We ran r²SCAN on Ba6La2Fe4O15 (Cc) (remark: the magnetic order is undecided) and found that its net moment is 0.4 μB per atom.
We ran r2SCAN+rVV10 on LuCoGa (Pnma) and found that its net moment is 0.0 μB per atom.